DFT results

[Sb(H₂PO₄)₂(OH)(H₂O)] (solvent: water), seesaw, singlet, ligand bound by 2 phosphoryl O, protonated at phosphoryl O ×4; ligand, in any protonation state: phosphate; ωB97M-V/SMD//B3LYP-D4 with no outer waters; intrinsic atomic orbital partial charge on antimony 1.72 e; avg. IAO charge on a bound H₂PO₄ ligand -0.70 e; net charge on the water ligand from IAO population analysis 0.13 e; IAO partial charge of the OH ligand -0.44 e; net atomic charge of the most positive H from IAO population analysis 0.443 e